DFT results

compound  symmetry  measured  functional  onset of strong absorption (10 per μm) [eV]  reflectance at 589 nm [%]  refractive index at 589 nm  extinction coefficient at 589 nm  refractive index at 193 nm  extinction coefficient at 193 nm
NaAlW2O8  P-3m1  NaAlW2O8 (orthorhombic): refractive index 1.702 (at 589 nm, greatest principal value)  r²SCAN+rVV10  5.257  10.03  1.927  0.000  1.846  0.994